Compound  Symmetry  Case  Method  Result
TeSe3O8  C2  -  SCAN+rVV10  calculated lowest direct bandgap 3.127 eV
NiRu2Cu5  Pmmm  -  PET-OMat-S (machine-learned potential)  G_VRH 66.09 GPa; VRH Young's modulus 176.4 GPa; Voigt-Reuss-Hill Poisson ratio ν_VRH 0.335; longitudinal acoustic velocity (polycrystalline average) 5.231 km/s; transverse acoustic velocity vT in polycrystalline form 2.606 km/s; θD^el 376.7 K
Sc2W2BC2  P1  -  v2-sregTM  average DOS within approximately ±0.4 eV of the Fermi level 0.421 states/eV per atom
ThCr2Si2-type BaPd2As2  -  -  DFT (LDA)  V/N 20.1 Å³/atom
TiSnS2Se2  C2/m  -  PBEsol+DMFT  largest screened d-shell local moment in the paramagnetic phase 0.035 μ_B; largest instantaneous d-shell magnetic moment 1.431 μ_B; m*/m_band 1.027
TaCo6Ti5  Cmmm  -  DFT (r2SCAN)  V/N 13.5 Å³/atom
NpCo2Ge2  I4/mmm  -  DFT (r2SCAN)  V/N 15.8 Å³/atom
Rh2RuAl4  R3m  -1% equibiaxial strain in (0001)  hybrid DFT (HSE06)  energy difference ΔE with respect to the unstrained lattice 2.804 meV per atom; mean in-plane stress σ∥ (positive = tensile) -3.351 GPa